Relaxed structures from a DFT study of randomly placed Zn atoms on Ir sites in Ir (Fm-3m); 5.8 per 100 lattice sites

They can include metastable forms, forms that only their symmetry keeps from distorting, and reference structures, such as a clean host or a free molecule. Many lattices were held, and may come from another functional. Learned potentials proposed many of the starting structures, and made any amorphous part.

A periodic cell (196 Ir and 12 Zn atoms), relaxed in PBEsol with the lattice free:
208
Lattice="3.8359 -9.5768 9.5795 3.8311 -7.6611 -11.493 13.4101 5.7425 0.0027" pbc="T T T"
Ir 5.741 -7.665 -9.587
Ir 7.652 -5.74 -9.573
Ir 11.5 -5.745 -9.575
Ir 9.586 -3.842 -9.586
Ir 13.412 -3.842 -9.564
Ir 17.23 -3.834 -9.57
Ir 15.327 -1.911 -9.569
Ir 5.762 -9.574 -7.651
Ir 9.579 -9.581 -7.673
Ir 11.492 -7.674 -7.671
Ir 7.669 -7.642 -7.653
Ir 5.755 -5.755 -7.665
Ir 13.404 -5.756 -7.654
Ir 17.239 -5.76 -7.658
Ir 9.583 -5.737 -7.661
Ir 11.495 -3.853 -7.666
Zn 7.666 -3.82 -7.664
Ir 15.33 -3.831 -7.669
Ir 13.385 -1.91 -7.663
Ir 15.323 -0.001 -7.651
Ir 3.831 -7.662 -7.646
Ir 5.756 -11.503 -5.752
Ir 5.752 -7.672 -5.763
Ir 13.404 -7.675 -5.755
Ir 17.245 -3.837 -5.752
Ir 9.589 -11.482 -5.741
Ir 7.675 -9.576 -5.745
Ir 11.495 -9.565 -5.747
Zn 9.587 -7.665 -5.746
Ir 17.257 -7.651 -5.748
Ir 3.842 -5.752 -5.749
Ir 7.65 -5.753 -5.741
Ir 11.492 -5.75 -5.737
Ir 15.329 -5.739 -5.728
Ir 1.92 -3.83 -5.742
Ir 5.739 -3.835 -5.743
Ir 9.575 -3.846 -5.737
Ir 13.409 -3.838 -5.749
Ir 7.661 -1.911 -5.727
Ir 11.504 -1.923 -5.747
Ir 15.317 -1.94 -5.747
Ir 13.41 0 -5.744
Ir 7.657 -3.843 -3.85
Ir 9.583 -1.919 -3.851
Ir 9.595 -13.415 -3.832
Ir 7.672 -11.484 -3.832
Ir 11.493 -11.49 -3.813
Ir 15.325 -11.494 -3.829
Zn 5.737 -9.57 -3.829
Ir 9.571 -9.576 -3.833
Ir 13.421 -9.568 -3.813
Ir 17.25 -9.567 -3.835
Ir 3.829 -7.655 -3.827
Ir 7.658 -7.662 -3.828
Ir 11.498 -7.666 -3.831
Ir 15.324 -7.674 -3.815
Ir 19.168 -7.657 -3.823
Ir 5.737 -5.758 -3.836
Ir 13.419 -5.753 -3.824
Ir 17.243 -5.752 -3.824
Ir 9.581 -5.735 -3.831
Ir 3.827 -3.838 -3.833
Ir 11.488 -3.837 -3.831
Ir 15.345 -3.826 -3.826
Ir 5.738 -1.913 -3.827
Ir 13.415 -1.916 -3.823
Ir 7.653 -0.007 -3.832
Ir 11.496 0.003 -3.833
Zn 15.331 -0.013 -3.814
Ir 13.413 1.917 -3.823
Ir 9.568 -15.316 -1.906
Ir 7.664 -13.406 -1.914
Ir 11.497 -13.414 -1.908
Ir 15.325 -13.42 -1.911
Ir 5.759 -11.497 -1.916
Ir 9.572 -11.497 -1.916
Ir 13.44 -11.495 -1.925
Zn 17.234 -11.502 -1.909
Ir 7.674 -9.563 -1.914
Ir 11.497 -9.576 -1.93
Ir 15.331 -9.574 -1.912
Ir 19.156 -9.579 -1.91
Ir 5.739 -7.654 -1.906
Ir 9.58 -7.657 -1.928
Ir 13.407 -7.659 -1.911
Ir 17.249 -7.672 -1.914
Ir 11.505 -5.774 -1.92
Ir 3.851 -5.745 -1.91
Ir 7.656 -5.738 -1.913
Ir 15.337 -5.74 -1.92
Ir 1.929 -3.802 -1.915
Ir 5.742 -3.835 -1.912
Ir 9.58 -3.839 -1.917
Ir 13.393 -3.837 -1.913
Ir 17.238 -3.835 -1.903
Ir 3.85 -1.912 -1.911
Zn 7.67 -1.925 -1.915
Ir 11.492 -1.913 -1.921
Ir 15.322 -1.939 -1.915
Ir 5.739 0.016 -1.909
Ir 9.59 0.003 -1.913
Ir 13.386 0 -1.911
Ir 11.504 1.922 -1.909
Ir 13.399 3.818 -1.916
Ir 7.66 -15.325 0.006
Ir 9.568 -13.408 0.003
Ir 7.684 -11.484 -0.006
Zn 11.517 -11.483 -0.002
Ir 15.324 -11.475 -0.004
Ir 5.753 -9.587 -0.004
Ir 9.58 -9.567 0
Ir 13.429 -9.564 0.011
Ir 17.241 -9.578 0.008
Ir 3.84 -7.671 -0.012
Ir 7.658 -7.666 -0.011
Ir 11.513 -7.688 0.005
Zn 15.327 -7.661 0.002
Ir 19.155 -7.667 0.006
Ir 13.412 -5.757 0.001
Ir 5.744 -5.74 0.016
Ir 9.591 -5.74 0.001
Ir 17.253 -5.744 -0.002
Ir 3.829 -3.833 -0.003
Ir 7.668 -3.836 0.025
Ir 11.496 -3.832 0.002
Ir 15.314 -3.834 0.016
Ir 1.911 -1.925 0.001
Ir 5.745 -1.921 0.003
Ir 9.597 -1.933 0.003
Ir 13.406 -1.92 -0.004
Ir 3.837 0.009 0.001
Ir 7.661 -0.01 0.003
Ir 11.501 -0.002 0.011
Zn 15.323 -0.004 -0.012
Ir 5.742 1.914 0.006
Ir 9.583 1.922 0.004
Ir 13.414 1.914 0.002
Ir 11.497 3.831 -0.001
Ir 13.407 5.742 0.003
Ir 7.676 -13.411 1.918
Ir 5.758 -11.493 1.921
Ir 9.581 -11.495 1.924
Zn 13.42 -11.496 1.918
Ir 7.673 -9.575 1.918
Ir 11.493 -9.581 1.92
Ir 15.333 -9.576 1.923
Ir 5.756 -7.672 1.921
Ir 9.585 -7.664 1.915
Ir 13.409 -7.677 1.925
Ir 17.251 -7.66 1.928
Ir 7.664 -5.762 1.905
Ir 11.493 -5.758 1.932
Ir 3.837 -5.75 1.914
Ir 15.33 -5.74 1.921
Ir 1.921 -3.823 1.924
Ir 5.743 -3.84 1.908
Ir 9.585 -3.834 1.927
Ir 13.412 -3.838 1.914
Ir 17.249 -3.832 1.914
Ir 3.828 -1.911 1.923
Ir 7.659 -1.912 1.905
Ir 11.496 -1.92 1.931
Ir 15.325 -1.916 1.925
Ir 5.749 0.008 1.918
Ir 9.591 0.002 1.897
Ir 13.409 -0.004 1.92
Ir 11.498 1.926 1.92
Ir 7.68 -11.497 3.829
Ir 5.74 -9.583 3.842
Ir 9.586 -9.578 3.833
Ir 3.833 -7.661 3.821
Ir 11.494 -7.664 3.839
Ir 15.331 -7.664 3.819
Ir 7.665 -7.644 3.83
Ir 9.581 -5.76 3.835
Ir 17.244 -5.761 3.823
Ir 5.742 -5.749 3.832
Ir 13.41 -5.745 3.834
Ir 3.852 -3.832 3.833
Zn 7.676 -3.834 3.837
Ir 11.49 -3.83 3.831
Ir 15.334 -3.828 3.841
Ir 9.575 -1.89 3.821
Ir 13.396 -1.917 3.831
Ir 11.49 0.007 3.838
Ir 15.333 -0.008 3.814
Ir 13.419 -9.557 3.857
Ir 5.766 -11.499 5.74
Ir 5.745 -7.663 5.743
Ir 9.585 -7.645 5.748
Ir 7.658 -5.758 5.747
Ir 3.832 -5.749 5.75
Ir 15.329 -5.736 5.746
Ir 15.324 -1.925 5.742
Ir 7.667 -9.563 5.757
Ir 13.418 -7.667 5.751
Ir 11.501 -5.752 5.755
Zn 9.568 -3.819 5.75
Ir 13.392 -3.838 5.767
Ir 17.254 -3.833 5.752
Ir 11.501 -1.906 5.753
Ir 5.744 -9.586 7.662
Ir 3.833 -7.66 7.663
Ir 7.652 -7.651 7.669
Ir 11.505 -7.685 7.667
Ir 9.588 -5.761 7.674
Ir 13.408 -5.761 7.658
Ir 15.327 -3.829 7.666

A periodic cell (196 Ir and 12 Zn atoms), relaxed in PBEsol with the lattice free:
208
Lattice="3.8315 -7.6647 -11.4953 -11.4982 3.8312 -7.6641 7.6639 11.4939 -3.8295" pbc="T T T"
Ir -0.008 7.654 -22.973
Ir -1.923 3.822 -21.066
Ir -0.018 5.732 -21.066
Ir -3.824 0.014 -19.167
Ir -1.919 1.901 -19.163
Zn -3.836 3.836 -19.152
Ir -0.004 3.837 -19.158
Ir -1.915 5.767 -19.168
Ir 1.906 5.754 -19.175
Ir 0 7.662 -19.157
Ir -5.746 -1.924 -19.137
Ir -5.765 0.014 -17.266
Ir -3.841 1.902 -17.251
Zn -1.921 3.83 -17.252
Ir -5.745 -3.835 -17.244
Ir -7.658 -1.911 -17.245
Ir -3.827 -1.91 -17.242
Ir -1.907 0.012 -17.235
Ir 0.01 1.906 -17.238
Ir 3.83 1.919 -17.246
Ir 1.907 3.826 -17.245
Ir 5.74 3.858 -17.244
Ir 3.831 5.734 -17.236
Ir -3.839 5.762 -17.242
Ir -0.003 5.764 -17.245
Ir -1.921 7.645 -17.238
Ir 1.929 7.651 -17.241
Zn -0.006 9.586 -17.233
Ir -3.824 -3.836 -15.328
Zn -0.002 -3.831 -15.322
Ir -5.752 -1.93 -15.333
Ir -1.931 -1.915 -15.329
Ir 1.917 -1.915 -15.323
Ir -7.668 0.009 -15.333
Ir -3.841 -0.004 -15.336
Ir -0.011 -0.007 -15.336
Ir 3.826 -0.009 -15.315
Ir -5.74 1.901 -15.329
Ir -1.917 1.905 -15.312
Ir 1.917 1.915 -15.321
Zn 5.75 1.916 -15.345
Ir -3.837 3.828 -15.337
Ir 0.005 3.832 -15.322
Ir 3.822 3.84 -15.321
Ir 7.671 3.836 -15.331
Ir 1.905 5.75 -15.325
Ir 5.759 5.744 -15.319
Ir -1.911 5.751 -15.317
Ir -3.84 7.654 -15.324
Ir 0.002 7.653 -15.318
Ir 3.827 7.661 -15.321
Ir -1.928 9.582 -15.319
Ir 1.922 9.578 -15.319
Ir 0.016 -5.77 -13.402
Ir -1.924 -3.839 -13.408
Ir 1.923 -3.834 -13.415
Ir -3.862 -1.911 -13.418
Ir 0.002 -1.923 -13.407
Ir 3.83 -1.924 -13.41
Ir -5.747 0.003 -13.408
Ir -1.908 -0.018 -13.408
Ir 1.913 -0.008 -13.413
Ir 5.737 -0.013 -13.421
Ir -7.668 1.895 -13.393
Ir -3.833 1.912 -13.415
Ir 0.012 1.908 -13.414
Ir 3.837 1.911 -13.414
Ir 7.654 1.92 -13.438
Ir -5.762 3.831 -13.409
Ir -1.942 3.83 -13.433
Ir 1.92 3.825 -13.408
Ir 5.74 3.824 -13.405
Ir 9.58 3.839 -13.413
Ir -3.836 5.744 -13.409
Ir -0.001 5.746 -13.41
Ir 3.829 5.743 -13.408
Ir 7.654 5.748 -13.412
Ir -5.737 7.668 -13.411
Ir -1.925 7.671 -13.412
Ir 1.92 7.665 -13.416
Ir 5.735 7.669 -13.408
Ir -3.854 9.564 -13.412
Ir 0.002 9.591 -13.423
Ir -1.938 11.488 -13.405
Ir 1.917 -5.739 -11.479
Ir -0.003 -3.83 -11.508
Ir 3.826 -3.823 -11.48
Ir -1.922 -1.912 -11.507
Ir 1.923 -1.922 -11.502
Ir 5.749 -1.932 -11.504
Ir -7.667 0.006 -11.491
Ir -3.829 -0.006 -11.492
Ir 0.001 0.002 -11.489
Zn 3.839 -0.001 -11.483
Ir -9.593 1.925 -11.498
Ir -5.744 1.908 -11.495
Ir -1.92 1.919 -11.498
Ir 1.913 1.922 -11.492
Ir 5.744 1.932 -11.512
Ir -7.657 3.836 -11.505
Ir -3.839 3.832 -11.497
Ir -0.008 3.838 -11.508
Ir 3.822 3.825 -11.493
Ir 7.667 3.807 -11.505
Ir -5.752 5.749 -11.486
Ir -1.904 5.738 -11.494
Ir 1.923 5.73 -11.485
Ir 5.755 5.74 -11.498
Ir 9.556 5.735 -11.489
Ir -3.838 7.666 -11.489
Ir -0.002 7.664 -11.5
Ir 3.829 7.659 -11.486
Ir 7.672 7.67 -11.505
Ir -5.736 9.584 -11.493
Ir -1.908 9.579 -11.506
Ir 1.914 9.574 -11.495
Ir -3.834 11.505 -11.48
Ir -0.003 11.489 -11.486
Ir -1.922 13.414 -11.489
Ir 1.912 -3.83 -9.572
Ir -3.828 -1.913 -9.565
Ir 0.005 -1.919 -9.584
Ir 3.836 -1.913 -9.577
Ir -5.745 -0.004 -9.58
Ir -1.918 0.003 -9.58
Ir 1.912 0.001 -9.56
Ir 5.769 0.006 -9.556
Zn -7.676 1.912 -9.585
Ir -3.851 1.922 -9.58
Ir 0.009 1.912 -9.593
Ir 3.839 1.915 -9.575
Ir -9.584 3.834 -9.585
Ir -5.748 3.828 -9.568
Ir -1.922 3.83 -9.574
Ir 1.905 3.838 -9.56
Ir 5.746 3.825 -9.58
Ir -7.67 5.724 -9.584
Ir -3.834 5.747 -9.579
Ir 3.846 5.747 -9.561
Ir 7.677 5.745 -9.573
Ir -0.005 5.751 -9.585
Ir 5.749 7.649 -9.584
Ir -5.759 7.659 -9.587
Ir -1.926 7.652 -9.581
Ir 1.912 7.659 -9.573
Ir -3.83 9.569 -9.558
Ir 0 9.571 -9.575
Ir 3.833 9.584 -9.563
Ir -1.915 11.489 -9.587
Ir 1.912 11.492 -9.577
Ir 0.002 13.406 -9.589
Ir -1.915 -1.916 -7.663
Ir 1.906 -1.919 -7.66
Ir -3.831 -0.012 -7.653
Ir -0.01 0.005 -7.67
Ir 3.847 -0.011 -7.693
Ir -5.738 1.907 -7.653
Ir -1.921 1.914 -7.669
Ir 1.914 1.921 -7.664
Ir 5.742 1.912 -7.67
Ir -7.669 3.842 -7.671
Ir 0.001 3.826 -7.669
Ir 3.832 3.823 -7.661
Ir -1.924 5.754 -7.662
Ir 1.913 5.752 -7.661
Ir 5.748 5.756 -7.66
Ir -3.832 7.666 -7.662
Ir 0.002 7.661 -7.665
Ir 3.835 7.663 -7.684
Ir 7.661 7.671 -7.663
Ir -1.919 9.588 -7.673
Ir 5.75 9.572 -7.664
Ir 0 11.491 -7.659
Ir 3.84 11.506 -7.673
Ir 1.915 13.401 -7.668
Ir -3.836 3.825 -7.648
Ir -5.766 5.755 -7.647
Ir 1.915 9.565 -7.64
Ir -0.006 -1.922 -5.752
Ir -1.884 0.002 -5.754
Zn 1.933 0.008 -5.756
Ir -3.833 1.915 -5.752
Ir -1.909 3.838 -5.756
Ir -3.83 5.745 -5.754
Zn 3.834 5.752 -5.75
Ir 7.668 9.598 -5.757
Ir 1.914 -3.819 -5.745
Ir -0.011 1.92 -5.728
Ir 3.841 1.943 -5.738
Ir -5.753 3.831 -5.747
Ir 1.902 3.812 -5.734
Ir 0 5.756 -5.746
Ir 1.907 7.649 -5.739
Ir -1.901 7.661 -5.738
Ir 5.771 7.667 -5.738
Zn 3.836 9.575 -5.74
Ir 5.761 11.508 -5.749
Ir 1.913 1.912 -3.851
Ir -0.002 0.001 -3.84
Ir -1.932 1.909 -3.842
Ir -0.021 3.834 -3.84
Ir 3.838 3.835 -3.825
Ir 1.919 5.76 -3.829
Ir 3.831 7.645 -3.804
Ir 5.746 9.575 -3.817
Zn 0.007 1.907 -1.91
Zn 1.902 3.799 -1.928
Ir 3.818 5.752 -1.925

A periodic cell (196 Ir and 12 Zn atoms), relaxed in PBEsol with the lattice free:
208
Lattice="-0.0043 11.4939 -7.6598 -0.0017 -7.6638 -11.4914 -15.3306 0.003 -0.0043" pbc="T T T"
Ir -7.654 3.829 -19.145
Ir -3.856 3.826 -19.145
Ir -11.497 1.912 -17.254
Ir -7.679 1.916 -17.244
Ir -3.831 1.926 -17.242
Ir -0.006 1.922 -17.242
Ir -13.415 3.839 -17.231
Ir -9.593 3.821 -17.235
Ir -5.757 3.824 -17.232
Ir -1.923 3.82 -17.226
Ir -13.404 -1.903 -15.326
Zn -9.583 -1.919 -15.306
Ir -5.773 -1.911 -15.323
Ir -15.332 0.006 -15.323
Ir -11.492 0.008 -15.329
Ir -7.675 0.021 -15.326
Ir -3.844 -0.009 -15.321
Zn -13.415 1.91 -15.329
Ir -9.597 1.893 -15.315
Ir -5.75 1.922 -15.325
Ir -1.903 1.901 -15.32
Ir -11.504 3.828 -15.321
Ir -7.664 3.833 -15.325
Ir -3.837 3.816 -15.318
Ir -0.025 3.832 -15.315
Ir -13.425 5.741 -15.322
Zn -5.75 5.743 -15.337
Ir -9.572 5.753 -15.335
Ir -1.936 5.759 -15.333
Ir -13.414 -3.826 -13.408
Ir -9.582 -3.849 -13.404
Ir -5.746 -3.825 -13.406
Ir -1.92 -3.841 -13.408
Ir -15.332 -1.914 -13.414
Ir -11.506 -1.923 -13.404
Zn -7.683 -1.918 -13.417
Ir -3.847 -1.922 -13.413
Ir -13.416 -0.001 -13.404
Ir -9.591 0.015 -13.407
Ir -5.75 -0.001 -13.405
Ir -1.922 -0.003 -13.412
Ir -15.327 1.918 -13.405
Ir -11.502 1.917 -13.405
Ir -7.678 1.904 -13.414
Ir -3.839 1.913 -13.398
Ir -13.406 3.834 -13.4
Ir -9.583 3.833 -13.431
Ir -5.754 3.826 -13.387
Ir -1.932 3.832 -13.405
Ir -15.328 5.749 -13.421
Ir -11.5 5.749 -13.423
Ir -3.845 5.743 -13.405
Ir -7.675 5.758 -13.417
Ir -5.751 7.659 -13.406
Ir -11.51 -7.658 -11.495
Zn -1.924 -5.762 -11.488
Ir -13.419 -5.745 -11.496
Zn -9.578 -5.75 -11.49
Ir -5.749 -5.746 -11.48
Ir -11.498 -3.823 -11.497
Ir -7.662 -3.833 -11.493
Ir -3.841 -3.828 -11.501
Ir -0.003 -3.826 -11.489
Ir -13.403 -1.9 -11.476
Ir -9.588 -1.928 -11.5
Ir -5.757 -1.905 -11.497
Ir -1.929 -1.919 -11.492
Ir -11.502 0.005 -11.508
Ir -7.663 0.008 -11.483
Ir -3.838 -0.009 -11.489
Ir -0.003 -0.014 -11.499
Ir -13.42 1.919 -11.504
Ir -9.587 1.899 -11.5
Ir -5.754 1.903 -11.496
Ir -1.921 1.916 -11.489
Ir -15.325 3.836 -11.5
Zn -11.485 3.834 -11.485
Zn -7.675 3.833 -11.485
Ir -3.849 3.836 -11.494
Ir -13.424 5.748 -11.495
Ir -1.919 5.746 -11.487
Ir -9.589 5.764 -11.499
Ir -5.751 5.766 -11.505
Ir -7.674 7.643 -11.502
Ir -11.502 7.655 -11.497
Ir -3.835 7.658 -11.493
Ir -0.007 7.665 -11.493
Ir -11.501 -5.746 -9.573
Ir -7.666 -5.745 -9.581
Ir -3.84 -5.743 -9.577
Ir -0.005 -5.748 -9.571
Ir -13.43 -3.827 -9.595
Ir -9.579 -3.823 -9.593
Ir -5.745 -3.819 -9.576
Ir -1.919 -3.825 -9.576
Ir -11.497 -1.914 -9.575
Ir -7.669 -1.925 -9.568
Ir -3.83 -1.916 -9.569
Ir -0.003 -1.91 -9.577
Ir -13.422 0.017 -9.576
Ir -9.59 0.006 -9.57
Ir -5.752 0.017 -9.579
Ir -1.908 0.001 -9.575
Ir -11.497 1.912 -9.572
Ir -7.68 1.897 -9.594
Ir -3.821 1.896 -9.582
Ir -0.002 1.915 -9.577
Ir -13.433 3.835 -9.563
Zn -5.755 3.829 -9.586
Ir -1.935 3.832 -9.572
Ir -0.011 5.75 -9.572
Ir -11.49 5.757 -9.584
Ir -7.67 5.776 -9.58
Ir -3.84 5.757 -9.561
Ir -13.42 7.649 -9.586
Ir -9.591 7.67 -9.58
Ir -5.756 7.658 -9.577
Ir -1.916 7.674 -9.568
Ir -11.503 9.577 -9.578
Ir -7.677 9.581 -9.584
Ir -3.827 9.57 -9.57
Ir -0.009 9.564 -9.579
Ir -9.566 3.829 -9.549
Ir -11.492 -3.835 -7.673
Ir -7.675 -3.834 -7.668
Ir -3.828 -3.833 -7.661
Ir -0.001 -3.831 -7.663
Ir -13.409 -1.921 -7.677
Ir -9.588 -1.915 -7.666
Ir -5.744 -1.936 -7.667
Ir -1.92 -1.911 -7.662
Ir -11.498 -0.002 -7.654
Ir -7.659 0.017 -7.654
Ir -3.84 0.003 -7.659
Ir -0.004 -0.006 -7.656
Ir -13.416 1.916 -7.666
Ir -9.582 1.913 -7.666
Ir -5.744 1.91 -7.656
Ir -1.923 1.91 -7.654
Ir -11.495 3.839 -7.673
Ir -7.667 3.83 -7.684
Ir -3.832 3.83 -7.653
Ir -0.007 3.828 -7.66
Ir -13.42 5.746 -7.673
Ir -9.58 5.754 -7.659
Ir -15.329 7.673 -7.658
Ir -11.506 7.673 -7.658
Ir -7.663 7.67 -7.659
Ir -3.84 7.674 -7.662
Ir -13.418 9.576 -7.66
Ir -9.583 9.604 -7.669
Ir -5.751 9.572 -7.664
Ir -1.922 9.596 -7.662
Ir -15.315 11.496 -7.662
Ir -1.929 5.744 -7.641
Ir -5.751 5.752 -7.645
Ir -1.923 -3.832 -5.751
Ir -11.493 -1.912 -5.755
Zn -7.665 -1.912 -5.751
Ir -13.413 -0.007 -5.755
Ir -13.402 3.833 -5.762
Ir -9.581 3.829 -5.759
Ir -5.776 3.826 -5.775
Ir -1.913 3.82 -5.751
Ir -13.416 7.659 -5.756
Ir -9.59 7.669 -5.768
Ir -13.415 -3.828 -5.747
Ir -9.583 -3.825 -5.747
Ir -15.33 -1.914 -5.745
Ir -3.842 -1.916 -5.739
Ir -9.589 -0.002 -5.749
Ir -5.748 -0.008 -5.747
Ir -1.919 0.001 -5.734
Ir -15.328 1.912 -5.74
Ir -11.507 1.923 -5.74
Ir -7.664 1.902 -5.743
Ir -3.836 1.914 -5.738
Ir -3.844 5.748 -5.747
Ir -15.327 5.752 -5.748
Ir -11.503 5.763 -5.746
Ir -7.665 5.76 -5.733
Ir -5.755 7.667 -5.742
Ir -1.919 7.656 -5.742
Ir -13.409 -1.915 -3.832
Ir -9.578 -1.907 -3.835
Ir -5.749 -1.917 -3.829
Ir -1.919 -1.932 -3.839
Ir -15.318 0 -3.837
Ir -11.497 0.005 -3.829
Ir -7.669 0.007 -3.821
Ir -3.838 0.014 -3.827
Ir -13.424 1.918 -3.843
Ir -9.581 1.933 -3.82
Ir -5.743 1.92 -3.836
Ir -1.915 1.921 -3.817
Ir -11.494 3.837 -3.845
Ir -7.652 3.816 -3.835
Zn -3.839 3.843 -3.84
Ir -0.023 3.83 -3.832
Ir -1.916 5.756 -3.837
Ir -13.422 0.005 -1.918
Ir -9.586 -0.001 -1.916
Ir -5.735 -0.007 -1.92
Zn -1.913 0.011 -1.909
Ir -15.322 1.926 -1.919
Ir -11.509 1.924 -1.927
Ir -7.652 1.931 -1.911
Ir -3.847 1.916 -1.909
